Crystal & Case & Functional & Remark & XPS chemical shift of Hf 4f7/2 from the substrate component [eV] \\
\hline
OH-terminated m-HfO2(-111) (terminal OH: 2.3 nm⁻², bridging OH: 2.3 nm⁻²) & surface Hf atom (bonded to 6 O, and to O of the adsorbate; 1.6 Å below the adsorbate-free surface's top heavy atom; one of 2 alike) beside the adsorbed product of the step O-Si(OEt)3* + H2O → O-Si(OH)(OEt)2* + EtOH (earlier: Si(OEt)4 binds at O-H and loses OEt as EtOH), coverage 0.76 per nm² & PBEsol ΔSCF on r2SCAN+rVV10 geometries & its lab check passed, but had no case like this; the product may have lower forms; less sure for a transition metal in a compound & 0.18 \\